DFT results

Formula & Symmetry & System & Functional & Remark & Surface energy γ [J m-2] \\
\hline
Rb8Na16Sb8TeSe31 & #8 & (1 1 0) slab & r2SCAN meta-GGA & may be polar & 0.34 \\
La5AuTe4 & #87 & (1 1 0) slab & r2SCAN+rVV10 & - & 0.80 \\
Rb2TiO3 (rubidium metatitanate) & #63 & (0 0 1) slab & r2SCAN+rVV10 & - & 0.67 \\
Cd3ZnTe4 & #121 & (1 0 2) slab & r2SCAN+rVV10 & - & 0.39 \\
SnIrSe & #14 & (0 1 0) slab & r2SCAN+rVV10 & - & 1.44 \\
Hf3ZrO8 & P-4m2 & (201) surface & r2SCAN meta-GGA & - & 1.19 \\
ErCu4Be & #187 & (21-31) slab & r2SCAN meta-GGA & - & 1.69 \\
La4PdCu3 & Pm & (102) surface & r2SCAN meta-GGA & - & 0.92 \\
TmPd2Si & #62 & (2 1 1) slab & r2SCAN meta-GGA & - & 1.50 \\
Pd3S2 & #155 & (10-14) slab & RPBE & - & 0.32 \\
YCu2P2 & P-3m1 & (0001) surface & r2SCAN meta-GGA & - & 0.74 \\
Zn2SnO4 (zinc orthostannate) & #148 & (21-31) slab & r2SCAN meta-GGA & perhaps lowered by a distortion & 1.15 \\
Hf2Fe3Si & #194 & (21-30) slab & r2SCAN meta-GGA & - & 2.65 \\
Bi2MgO5 & #61 & (0 1 0) slab & r2SCAN meta-GGA & - & 0.64 \\
Ag2ZnScF7 & #44 & (0 1 1) slab & r2SCAN meta-GGA & - & 0.45 \\
Y2Zn5Si & #63 & (1 0 0) slab & r2SCAN+rVV10 & - & 1.68 \\